Computed values

1. Na3SbS4 [I-43m], ion: Na, by: vacancy, directions: 1: a learned potential (on structures that it relaxed and DFT didn't) MLIP migration energy for vacancy-mediated Na diffusion along the most favorable pathway 0.07 eV